Simulation summary

Crystal  Case  Method  Highest occupied level of the slab (before the step, relative to vacuum) [eV]  Lowest unoccupied level of the slab (before the step, relative to vacuum) [eV]  Change in the cell's outward dipole (at the transition state, from the surface before the step) [e Å]
α-cristobalite SiO2(101) with 4.9 single silanols per nm²  reaction O-Ti(OtBu)3* + H2O → O-Ti(OH)(OtBu)2* + tBuOH (co-reactant's ligand exchange; following O-H* + Ti(OtBu)4 → O-Ti(OtBu)3* + tBuOH; the grafted Ti is bonded to one O of the surface), 1.63 nm² cell  r2SCAN+rVV10  -6.60  -2.06  0.05